Formula, Symmetry, System, Method, Isomer shift of ⁵⁷Fe [mm/s]
Ta5Mo6Fe, "Immm, #71", element: Fe, "r²SCAN, calibrated", 0.01